aqueous [Hf(C2H3O2)2(OH)4]²⁻, distorted pentagonal bipyramidal, singlet, ligand bound by 3 carboxyl O; ligand, in any protonation state: acetate / B3LYP-D4/C-PCM with no outer waters / shortest Hf–O(carboxyl) bond length: 2.226 Å / Hf–O(ligand carboxyl) bond length (max.): 2.426 Å / shortest Hf–O(hydroxo) bond distance: 2.077 Å / longest Hf–O(hydroxo) distance: 2.086 Å